{"compound": "lone Bi adatom on stepped Zn(0001) at the B step (triangular microfacet)", "method": "transition-state theory on RPBE with r²SCAN+rVV10's prefactor", "remark": "the same calculation in r2SCAN+rVV10 missed its lab check on barriers; the adatom is metastable, as it's lower once it enters or rearranges the surface", "step-edge diffusion hop rate per path along the lower side of the step at 25 °C [s⁻¹]": 2.8e+06, "step-edge diffusion hop rate per path along the lower side of the step at 100 °C [s⁻¹]": 3.8e+07, "step-edge diffusion hop rate per path along the lower side of the step at 250 °C [s⁻¹]": 7.7e+08, "step-edge diffusion hop rate per path along the lower side of the step at 400 °C [s⁻¹]": 4e+09}